Simulation summary

Formula & Space group & Functional & Calculated bandgap [eV] \\
\hline
Cs1 Cu1 Pb1 S2 & P2/c, no. 13 & r2SCAN+rVV10 & 1.11 \\
V3Co5 & Cmmm & r2SCAN & 0.00 \\
Ca3 Cu1 Zn1 & C2/m, no. 12 & r2SCAN & 0.00 \\
Ca2 Np1 O6 Rb3 & C2/m, no. 12 & HSE06 & 3.06 \\